Crystal  System  Functional  Remark  Quadrupole coupling C_Q of ⁶⁷Zn [MHz]
amorphous phase of InGaZnO4 (270 K/ps quench)  Zn atom (bonded to 4 O; 3.78 Å from the defect) at an O vacancy holding one H (charge +1; as H on metal; the missing O was bonded to 1 In and 2 Zn; nearest metals Zn at 1.8 Å, In at 2.2 Å, Zn at 2.3 Å, In at 2.8 Å and Ga at 3.1 Å)  LAK on r2SCAN geometries  such values missed their lab check; a learned potential made the glass; includes a lasting rearrangement of the glass  32.7